Computed values

Compound; Symmetry; System; Method; Remark; Result
orthorhombic hafnium zirconium titanium nitride Hf2ZrTiN2(010) surface; No. 38; d_slab = 15.0 Å; DFT-r2SCAN; -; "mean distance to the nearest neighbour 2.160 Å; distance between the film's outermost nuclei 14.06 Å; shortest distance between two atoms 2.078 Å"
hexagonal osmium boride Os2B3; No. 194; -; BEEF-vdW; -; formation energy -0.23 eV per atom
hexagonal B2V; -; point defect W_V, site fraction 1/8; DFT-HSE06; -; density of states within about 0.4 eV of the Fermi level 0.273 states/eV per atom
cubic copper indium titanium selenide Cu3InTiSe4; No. 215; -; rMS-RPBEl; -; theoretical band gap 1.42 eV
monoclinic sodium chromium selenide NaCr5Se8; No. 12; point defect Vac_Se^0 (site 4 of 4), 28-site supercell; DFT-r2SCAN; doubtful: the cells may differ in a second way, such as a distortion that only some of them made, so their differences needn't come from the stated change; largest shift of a host atom 1.033 Å
monoclinic S3Se7Sn3Zr2; No. 8; -; HSE06+D3(BJ); -; theoretical band gap 0.61 eV
OsAl2; I4/mmm; (001) surface, 12.4 Å film; mTASK; -; work function 2.33 eV
tetragonal In12SnBi3 intermetallic; No. 123; -; DFT (LDA); doubtful; density of states within about 0.4 eV of the Fermi level 0.461 states/eV per atom
monoclinic Ge2NbSi2W(100) surface; No. 12; d_slab = 16.3 Å; DFT-r2SCAN; -; work function 4.31 eV
Mg2C; Fm-3m; Co substituting for Mg, 1 in 32; DFT-PBEsol; -; "net spin moment of the cell 3 μB; largest spin moment on one atom 1.940 μB"
Po; R-3m; (10-10) surface, 5.5 Å film; DFT-HSE06; doubtful: it includes the strain energy of another functional's geometry; surface energy 0.31 J/m²
SrGeF6; R-3; -; DFT-PBEsol; -; "lattice constant a 5.655 Å; lattice constant c 14.57 Å"